Simulation summary

crystal, symmetry, theory, me* [m_0]
AuMg₂Li₃O₆, #12, r2SCAN, 2.10
Ce₂Cs₂Se₅, #64, r2SCAN+rVV10, 33.00